First-principles data

r²SCAN run on NbWTe4 in Pmn21 finished: DOS within ~0.4 eV of EF = 0.349 states/eV per atom
PBE run on cubic Ni (nickel) in #225, neutral Ni_i center, 27-atom cell finished: DOS within ~0.4 eV of EF = 1.501 states/eV per atom, spin polarization around the Fermi energy = -63.90 %, M_tot per cell = 16.91 μ_B, max. atomic spin moment ms = 0.744 μ_B
PBE+D3(BJ) run on ScVSe2Te2 in P-6m2, Sb substituting for Se, 1 in 8 finished: DOS within ~0.4 eV of EF = 0.685 states/eV per atom, spin polarization around the Fermi energy = 0.62 %, M_tot per cell = 2.443 μ_B, max. atomic spin moment ms = 0.937 μ_B
r²SCAN run on tetragonal Nb2Cr2CN in #99, O_N center, 1 in 4 finished: DOS within ~0.4 eV of EF = 0.416 states/eV per atom
PBE+D3(BJ) run on TaMoS2Se2 in P3m1, Sb substituting for Se (next to 3 Mo), 1 in 8 (remark: doubtful) finished: DOS within ~0.4 eV of EF = 0.523 states/eV per atom
PBEsol run on rutile chromium(IV) oxide, neutral V_O center, 24-atom cell finished: DOS within ~0.4 eV of EF = 0.359 states/eV per atom, spin polarization around the Fermi energy = 95.22 %, M_tot per cell = 18 μ_B, max. atomic spin moment ms = 1.807 μ_B
WC run on rock-salt ZrN in Fm-3m finished: DOS within ~0.4 eV of EF = 0.307 states/eV per atom
optB88-vdW run on tetragonal Fe2Co3Ni3 in #115, Li_Ni center (next to 4 Co, 4 Fe and 4 Ni), 16.7% Li finished: DOS within ~0.4 eV of EF = 0.918 states/eV per atom, spin polarization around the Fermi energy = -37.08 %, M_tot per cell = 21.96 μ_B, max. atomic spin moment ms = 2.608 μ_B
WC run on L12 LaSn3 in Pm-3m, Sb substituting for Sn, 1 in 24 finished: DOS within ~0.4 eV of EF = 0.577 states/eV per atom
LAK run on Cu3RhCo2Al6 in Cmmm finished: DOS within ~0.4 eV of EF = 0.321 states/eV per atom, spin polarization around the Fermi energy = -19.07 %
PBEsol run on rhombohedral CdCoO2 in #166, Ga_Cd center, 14.3% Ga finished: DOS within ~0.4 eV of EF = 0.638 states/eV per atom, spin polarization around the Fermi energy = -92.21 %, M_tot per cell = 20.34 μ_B, max. atomic spin moment ms = 2.406 μ_B
LDA run on HfSTe, freestanding sheet (remark: doubtful) finished: DOS within ~0.4 eV of EF = 0.208 states/eV per atom
r²SCAN run on cubic CuGaAl in #216 finished: DOS within ~0.4 eV of EF = 0.262 states/eV per atom
r²SCAN run on hexagonal CaPd5 in #191, Ti_Ca center, under +1.6% of biaxial strain in the (0001) plane, 1 in 6 finished: DOS within ~0.4 eV of EF = 0.811 states/eV per atom
r2SCAN+rVV10 run on hexagonal NbMoSe4 in #187, neutral Mo_Nb center, 24-atom cell finished: DOS within ~0.4 eV of EF = 0.332 states/eV per atom
PBEsol run on tetragonal Ca2SnGe2 in #127 finished: DOS within ~0.4 eV of EF = 0.383 states/eV per atom
PBEsol run on face-centered cubic elemental ruthenium, neutral C_i center, 27-atom cell finished: DOS within ~0.4 eV of EF = 1.009 states/eV per atom
rSCAN run on cubic Rh2P (dirhodium phosphide) in #225 finished: DOS within ~0.4 eV of EF = 0.314 states/eV per atom
PBEsol run on tetragonal CuRu in #123 finished: DOS within ~0.4 eV of EF = 1.253 states/eV per atom
PBEsol run on tetragonal Re3Ir in #139 finished: DOS within ~0.4 eV of EF = 0.764 states/eV per atom
LDA run on monoclinic In3Ga3TeSe5 in #6 finished: DOS within ~0.4 eV of EF = 0.398 states/eV per atom
rev-vdW-DF2 run on HfPtSe4 in P-3m1, neutral Pt vacancy, 24-atom cell finished: DOS within ~0.4 eV of EF = 0.265 states/eV per atom
PBEsol run on hexagonal Sc6GaTe2 in #189, neutral V_Te center, 27-atom cell finished: DOS within ~0.4 eV of EF = 1.199 states/eV per atom
LDA run on MoGeSi in I4mm, neutral Mo-on-Ge antisite, 27-atom cell finished: DOS within ~0.4 eV of EF = 0.346 states/eV per atom